First-principles data

interstitial hydrogen in amorphous indium–gallium–tin–zinc oxide, In:Ga:Sn:Zn = 2:1:1:2 (one H–Sn bond (1.76 Å) and one H–Zn bond (1.92 Å), first O neighbour of H at 2.33 Å, defect in the -1 charge state) was studied in r²SCAN (remark: a learned potential made the glass; this method's wavenumbers just missed their lab check), where its highest harmonic wavenumber of H equals 1788 cm-1 and its Bader charge of H equals -0.44 e.